Crystal, Space group, System, Functional, Result
ordered Ta₀.₅Nb₀.₅P, Imm2, "-3% biaxial strain in the (010) plane, other dimensions held", DFT-PBEsol, strain energy 44.45 meV/atom; mean in-plane stress σ∥ (positive = tensile) -15.87 GPa
Hf2Ti2C3N, R-3m, "+3% uniaxial strain along [0001], other dimensions held", PET-OMAD-S (machine-learned potential), strain energy 13.29 meV/atom; uniaxial stress (tension positive) 12.74 GPa